Calculated properties

formula & space group & system & method & harmonic mean of the directional hole effective masses [m_0] \\
\hline
Hf4ZrSe10 & C2/m, No. 12 & sheet, 2-layer stack & LDA & 0.158 \\